DFT results

Task: estimate the HISS result for a Ga vacancy near the GaN(1-100)/SiO₂ interface (0.6 Å deep in GaN from interface 2, site coordinated by 3 N and 1 O) (remark: one site in one model; a metastable level in HSE06; a nearby site is lower; a lower state of another sort isn't counted; not converged with the cell's size; the same calculation in HSE06 missed its lab check).
Answer: transition level above valence band of GaN (-2/-3) 3.22 eV